With r²SCAN, we obtain for a Zn atom (bonded to 4 O; to 5 O without the defect; 3.80 Å from the defect) at interstitial H (charge -1; as a hydroxyl; nearest metals Zn at 2.4 Å, Zn at 2.6 Å, In at 2.7 Å, In at 2.8 Å and In at 2.8 Å) in amorphous In-Zn oxide (In:Zn = 2:1) (remark: not checked against measurements; a learned potential made the glass; it may ionize in a larger cell; metals trap two of the electrons, and in HSE06 such forms are almost never as stable as charge +1; without the cell's charged background, about 0.2 eV higher per unit of positive charge; with the core hole its sign may differ) a Zn 1s binding energy shift in the initial-state approximation, relative to the Zn mean in the pristine film of -0.31 eV and an initial-state Zn 1s core-level shift (CLS) from the same atom's binding energy in the pristine structure of 0.19 eV. Calculations on a C atom (bonded to 3 H and Si) of intact adsorbed SiMeCl3 on adsorbate-free Ru(0001) (coverage = 0.99/nm2) with r2SCAN ΔSCF on r2SCAN+rVV10 geometries (remark: its lab check passed, but had no case like this; at best metastable, as a reacted form is lower) yield a binding energy of the C 1s photoemission line (zero at the Fermi level, calibrated using one measured line) of 284.77 eV. Calculations on the reaction Rh(acac)(cod)* → Rh(acac)* + cod* on Rh(111) precovered with 23.5 B per nm² (1.57 nm² cell, acac: acetylacetonate, cod: 1,5-cyclooctadiene) with rev-vdW-DF2 (remark: this method missed its lab check on clean surfaces' barriers; the surface itself rearranges; an adsorbed state may be short-lived; the layer has a lower arrangement that the search missed; the barrier may be far too high, as the path may not begin at the reactant's lowest pose; the layer rearranges into a higher form than its reference, and a lower one may exist; the search may have missed a lower arrangement of the layer; the path may rise further; only an estimate, as no saddle converged) yield an ETS − EIS, with the adsorbed reactant as initial state of 0.67 eV. With transition-state theory on r2SCAN+rVV10 with PBEsol's prefactor, we obtain for a single Fe adatom at a close-packed step of V(110) (remark: this method missed its lab check on barriers; the adatom is metastable, as it's lower once it enters or rearranges the surface; functionals disagree on its spin) an on-terrace surface-diffusion hopping rate per path at 25 °C of 2.7e+10 s⁻¹ and an on-terrace surface-diffusion hopping rate per path at 100 °C of 7.2e+10 s⁻¹. With HSE06 on r2SCAN geometries, we obtain for an O atom (bonded to 1 In, 1 Ga and 1 Zn; 3.65 Å from the defect) at an O vacancy holding one H (charge -1; as H on metal; the missing O was bonded to 2 Ga and 1 Zn; nearest metals Ga at 1.4 Å, Zn at 1.9 Å, Ga at 2.3 Å, Ga at 3.0 Å and Zn at 3.4 Å) in amorphous InGaZnO4 (remark: such values missed their lab check; a learned potential made the glass; it may ionize in a larger cell; metals trap two of the electrons, and in HSE06 such forms are almost never as stable as charge +1) an electric quadrupole coupling constant C_Q of the O-17 nucleus of 5.25 MHz. With DD-PBE0 on HSE06 geometries, we obtain for C on O's site next to W on Hf's site in HfZrO4 [Pc] (polar orthorhombic phase, Hf and Zr in alternate (001) planes, charge -1, spin 1/2, on the O site with 1 Hf and 2 Zr at a mean 2.11 Å, about C1 symmetry, nucleus: Hf with 7 O at 2.03 to 2.28 Å, 3.75 Å from the atom with the most spin) a spin density integrated over the atom's Voronoi cell of 0.003 electrons. With HSE06 ΔSCF on r2SCAN geometries, we obtain for a Zn atom (neighbours O at 1.93, 2.00 and 2.07 Å; H at 1.62 Å; nearest metal Zn at 2.57 Å; 1.62 Å from the defect) at an O vacancy holding one H (charge +1; as H on metal; the missing O was bonded to 4 Zn; nearest metals Zn at 1.9 Å, Zn at 2.0 Å, Zn at 2.1 Å, Zn at 3.1 Å and Zn at 3.1 Å) in amorphous In-Zn oxide (In:Zn = 1:5) (remark: not checked against measurements; a learned potential made the glass; without the cell's charged background, about 0.2 eV higher per unit of positive charge) a zinc 2p core-level binding energy minus its mean value in the film without defects of 0.48 eV. Calculations on the gas-phase ligand exchange Co(acac)2 + BCl3 → Co(acac)Cl + BCl2OC(CH3)(CHC(CH3)(O)) (acac: acetylacetonate) with transition-state theory with Eckart tunneling on ωB97M-V//ωB97X-D3(BJ) (remark: not checked against measurements; overstated, as the saddle lies below the reactants) yield a log₁₀ of the second-order rate constant (cm³ molecule⁻¹ s⁻¹) in the infinite-pressure limit at 100 °C of -10.9, a log₁₀ of the second-order rate constant (cm³ molecule⁻¹ s⁻¹) in the infinite-pressure limit at 200 °C of -11.7, a log₁₀ of the second-order rate constant (cm³ molecule⁻¹ s⁻¹) in the infinite-pressure limit at 300 °C of -12.3 and a log₁₀ of the second-order rate constant (cm³ molecule⁻¹ s⁻¹) in the infinite-pressure limit at 400 °C of -12.6. Calculations on a C atom (bonded to O and Co, and to O of the surface) of intact adsorbed dicobalt hexacarbonyl tert-butylacetylene on clean (-111) face of HfO2 in the monoclinic phase (coverage = 0.76/nm2) with r2SCAN ΔSCF on r2SCAN+rVV10 geometries (remark: not checked against measurements; at best metastable, as a reacted form is lower) yield an initial-state part of the C 1s shift (relative to C bonded to O and Co in gaseous CCTBA, a mean over 6 such atoms) of 0.35 eV. Calculations on N2H4 on Mo(110) in the presence of preadsorbed acac (2.3 ligands/nm²) (1.75 nm² cell, acac: acetylacetonate) with optB88-vdW//rev-vdW-DF2 (remark: the same calculation in rev-vdW-DF2 missed its lab check on clean surfaces; the layer has a lower arrangement that the search missed; the clean surface's cell may differ in width) yield a ΔE_ads relative to the clean surface (positive = weaker adsorption) of -0.09 eV. Calculations on an unsupported (100) film with a thickness of 0.72 nm, made of AlNi [No. 221] (thickness 5 atomic layers, two Al-terminated surfaces, T = 300 K, I ∥ [011]) with r²SCAN (remark: not checked against measurements; magnetic here, unlike the bulk, perhaps spuriously; another spin state competes) yield a Sharvin conductance per width GSh/W at a Fermi-level offset of +0.1 eV of 10.9 G₀/nm. With r²SCAN, we obtain for Zn2SnO4 (P4122) with Zr replacing 6.25% of the Zn atoms, i.e. 1.5×10²¹ Zr atoms per cm³ (ordered neutral dopants, site CN = 6 (O neighbors), undoped-host lattice (r2SCAN), site sym. 2, w/o SOC) (remark: not checked against measurements; another form is close in energy, and other methods may prefer it) a number of delocalised electrons contributed per dopant of 2.